First-principles data

hydroxylated (0001) surface of wurtzite ZnO with 5.6 bridging OH groups per nm², surface Zn atom (bonded to H and 3 O; 1.0 Å below the adsorbate-free surface's top heavy atom) beside reacted SiHMe3 (split into C3H9Si (on O) and H (on Zn)), coverage 0.92 per nm² by r2SCAN+rVV10 (remark: the slab has an unscreened polarization field; other products may be lower) -> internuclear distance of the zinc-hydrogen bond 1.56 angstrom, shortest Zn–O bond length 2.01 angstrom, longest Zn–O bond length 2.07 angstrom